Computed values

We ran DFT-LDA on ordered AlSe0.5S0.5 [P-3m1] and found that its computed band gap is 1.11 eV. We ran DFT-LDA on ordered Sc0.5Ga0.5N [P4/mmm] (with the lattice vectors of ScInN2) and found that its elastic stiffness c44 is 132.4 GPa. We ran rev-vdW-DF2 on CrWO6 [P21/m] (+2% (001) biaxial strain) and found that its effective mass of electrons is 1.39 m0. We ran DFT (PBE) on AgCaAs [P63/mmc] (remark: doubtful: it includes the strain energy of another functional's geometry) and found that its E_f is -0.73 eV per atom. When Zr3Mo2CrN6 [P3m1] is calculated with DFT (PBEsol) (remark: not the ground state), the cell volume per atom is 10.7 Å^3/atom. When ordered Hf0.5Zr0.5C [P4/mmm] (-1.5% strain applied along the [100] axis) is calculated with PET-OMAD-S (machine-learned potential), the cell volume per atom is 12.4 Å^3/atom. In the lab, HfO2 (P21/c) shows a formation enthalpy of -1117.6 kJ/mol, or -3.861 eV/atom (monoclinic, 298 K, combustion calorimetry). When monoclinic HfO2 [P21/c] is calculated with DFT (PBE), the E_f is -3.49 eV per atom. When GaAl2As3 [P3m1] (-1% biaxial strain in the (11-20) plane) is calculated with DFT (PBEsol), the cell volume per atom is 22.7 Å^3/atom.